Computed values

[GGA-PBEsol] Ni3Cu3InBi in Pm, monoclinic, +0.5% biaxial strain in the (001) plane: lattice constant a = 4.921 Å, lattice constant b = 4.242 Å, lattice constant c = 5.260 Å, density = 10.44 g/cm³, mean distance to the nearest neighbour = 2.548 Å, shortest distance from In to its first shell of neighbours = 2.624 Å
[r2SCAN meta-GGA] Al3Nb3C4 in P3m1, trigonal, at 5 GPa: lattice constant a = 3.114 Å, lattice constant c = 14.59 Å, density = 5.527 g/cm³, mean distance to the nearest neighbour = 2.093 Å, mean distance from the Al site to its first shell of neighbours = 2.107 Å